First-principles data

- clean Ru(0001) vs. amorphous SiO₂ with 4.1 OH/nm², initial uptake of bis(acetylacetonato)dicarbonylruthenium after the inhibitor aniline (100 Pa; a full layer wherever it stays), precursor partial pressure 10 Pa: transition-state theory on rev-vdW-DF2//r2SCAN+rVV10 (no better than guessing on published processes) (remark: this method missed its lab check on sticking probabilities; first steps on ideal surfaces, not a film's selectivity; one patch of a glass that a learned potential made; the slab has a lower form; this approach missed its lab check on selectivity; uptake on Ru(0001) may be too high; uptake on SiO2 is rough) log10 of the uptake rate ratio of Ru(0001) to SiO₂ at 250 °C 11.3